DFT results

When zinc zeolitic imidazolate framework with chlorine in the 2-position and hydrogen in the 4,5-positions is calculated with the DFT code (rVV10), the refractive index n is 1.352, the static relative permittivity is 2.08 and the theoretical density is 1.06 g/cc.

When the (010) surface plane of TlAlSi3P4 (Cm, #8) is calculated with HSE06, with the vacuum from r²SCAN+rVV10, the IP (HSE06) is 4.57 eV and the electron affinity χ calculated with HSE06 is 3.53 eV.

When Sm3CF5 (R3m, #160) is calculated with r2SCAN meta-GGA, the volume per atom is 14.2 Å³ per atom.

We ran r²SCAN+rVV10 on α-lithium boron nitride and found that its theoretical density is 1.80 g/cc, its energy relative to competing phases is -201 meV atom⁻¹ and its cohesive energy Ec is 4.44 eV/atom. Measurements on Li3BN2 (α, tetragonal, P42212) find a density of 1.75 g/cm³ (experimental density).